- CN2NbTi2 (P3m1), neutral V_{Nb}, 24-site supercell: DFT (PBE) mean radial displacement of the defect's first coordination shell (positive outward) 0.037 Å, largest displacement of a host atom 0.109 Å
- ordered Cd0.75Hg0.25S0.75Se0.25 (P3m1), neutral V_{Hg}, 32-site supercell: r2SCAN meta-GGA mean radial displacement of the defect's first coordination shell (positive outward) -0.145 Å, largest displacement of a host atom 0.244 Å
- AgCu3O2 (R-3m), neutral Ag_{Cu}, 24-site supercell: r2SCAN meta-GGA mean radial displacement of the defect's first coordination shell (positive outward) 0.243 Å, largest displacement of a host atom 0.243 Å
- MoRu2Ir2Al4 (P3m1), neutral Ru-on-Ir antisite (next to 7 Al and 1 Ru), 36-atom cell: r2SCAN meta-GGA mean radial displacement of the defect's first coordination shell (positive outward) -0.004 Å, largest displacement of a host atom 0.112 Å
- N3NbTi2 (P-1), neutral V_{Ti} (site 1 of 2), 24-site supercell: DFT-LDA mean radial displacement of the defect's first coordination shell (positive outward) 0.065 Å, largest displacement of a host atom 0.108 Å
- C3Hf2N3Ti4 (Cm), neutral V_{Hf} (next to 2 C and 4 N), 36-site supercell: r2SCAN meta-GGA mean radial displacement of the defect's first coordination shell (positive outward) 0.080 Å, largest displacement of a host atom 0.142 Å
- ordered ZnGa1.5Al0.5O4 (R-3m), neutral V_{Zn}, 28-site supercell: DFT (PBEsol) mean radial displacement of the defect's first coordination shell (positive outward) 0.085 Å, largest displacement of a host atom 0.095 Å
- CN2Nb2Ta (P3m1), neutral V_{Ta}, 24-site supercell: r2SCAN meta-GGA mean radial displacement of the defect's first coordination shell (positive outward) 0.114 Å, largest displacement of a host atom 0.135 Å
- ordered Ta0.5Nb0.5Al3 (C2/m), neutral Ta_{Al} (next to 8 Al, 1 Nb and 3 Ta), 24-site supercell: DFT (PBE) mean radial displacement of the defect's first coordination shell (positive outward) -0.002 Å, largest displacement of a host atom 0.052 Å
- Al2O3 (R-3), neutral V_{Al} (site 1 of 3), 70-site supercell: DFT (PBEsol) mean radial displacement of the defect's first coordination shell (positive outward) 0.149 Å, largest displacement of a host atom 0.156 Å
- ordered Hf0.5Ti0.5Si2 (Amm2), neutral V_{Si} (site 2 of 4), 30-site supercell: DFT (PBEsol) mean radial displacement of the defect's first coordination shell (positive outward) -0.044 Å, largest displacement of a host atom 0.260 Å
- ZrTiC2 (R-3m), neutral Ti-on-Zr antisite, 28-atom cell: DFT (PBE) mean radial displacement of the defect's first coordination shell (positive outward) -0.060 Å, largest displacement of a host atom 0.061 Å
- spinel In2O4Zn, neutral V_{In}, 28-site supercell: DFT (PBE) mean radial displacement of the defect's first coordination shell (positive outward) 0.190 Å, largest displacement of a host atom 0.218 Å
- ordered W0.75Mo0.25SeTe (P3m1), neutral V_{Se} (site 1 of 4), 36-site supercell: rev-vdW-DF2 mean radial displacement of the defect's first coordination shell (positive outward) -0.135 Å, largest displacement of a host atom 0.148 Å
- GeN4SiSn (P2_1/m), neutral Si_{Ge}, 28-site supercell: DFT-LDA mean radial displacement of the defect's first coordination shell (positive outward) -0.083 Å, largest displacement of a host atom 0.096 Å
- ordered Hf0.75Ti0.25C (C2/m), neutral V_{Hf} (site 2 of 2), 32-site supercell: DFT (PBEsol) mean radial displacement of the defect's first coordination shell (positive outward) 0.090 Å, largest displacement of a host atom 0.123 Å